Calculated properties

- bare Pt(111) slab, surface Pt atom (bonded to 9 Pt, and to C of the adsorbate; 0.2 Å above the adsorbate-free surface's top heavy atom) beside the adsorbed product of the step GaMe3 → GaMe2* + Me*, coverage 0.94 per nm²: r2SCAN ΔSCF on r2SCAN+rVV10 geometries (remark: its lab check passed, but had no case like this; the program warned about the relaxation's electronic state; the product may have lower forms) binding energy of the Pt 4f7/2 photoemission line (zero at the Fermi level, calibrated using one measured line) 71.53 eV, ΔBE(Pt 4f7/2) vs. the substrate peak 0.47 eV, Pt 4f7/2 BE shift from the substrate line (initial-state part only) -0.01 eV, Pt 4f7/2 core-level shift from the substrate line (final-state part only) 0.48 eV